crystal  symmetry  method  result
ScSi2 (scandium disilicide)  #141  r2SCAN meta-GGA  E_form -0.50 eV per atom
beta-TaON  P21/c  r2SCAN meta-GGA  46 component of the elastic stiffness tensor in Voigt notation -3.1 GPa
Ti2AlN  R3m  r2SCAN meta-GGA  principal component of the electric field gradient at the aluminum site -3.88 ×10²¹ V/m²; EFG asymmetry (Al) 0.00; abs(CQ) for Al 13.7 MHz; max. NQR freq. (Al) 4.12 MHz; principal component of the electric field gradient at the nitrogen site 0.35 ×10²¹ V/m²; EFG asymmetry (N) 0.00
La2RuIn3  #194  r2SCAN meta-GGA  worst-axis resistivity scaling figure of merit ρ0 × λ 50.6 ×10⁻¹⁶ Ω m²
Pd6AlSb  #123  r2SCAN meta-GGA  11 component of the elastic stiffness tensor in Voigt notation 237 GPa; 12 component of the elastic stiffness tensor in Voigt notation 142 GPa; 13 component of the elastic stiffness tensor in Voigt notation 142 GPa; 33 component of the elastic stiffness tensor in Voigt notation 232 GPa; 44 component of the elastic stiffness tensor in Voigt notation 77.6 GPa; 66 component of the elastic stiffness tensor in Voigt notation 76.4 GPa
Ge7Si25  P1  r2SCAN meta-GGA  calculated min. direct gap 0.84 eV
Sc2Zr5Al  #38  r2SCAN meta-GGA  E_form -0.08 eV per atom
Y2Pt2Ga3  C2/m  r2SCAN meta-GGA  E_form -1.00 eV per atom